Calculated properties

When BaPtAl (Pnma, No. 62) is calculated with r2SCAN, the reflectance at 450 nm is 52 %, the reflectance at 550 nm is 55 %, the reflectance at 633 nm is 57 % and the reflectance at 650 nm is 58 %.